CdCo$_4$O$_5$ (Cm)
functional: PBEsol
mean distance from the Co site to its 4 nearest neighbours: 1.914 Å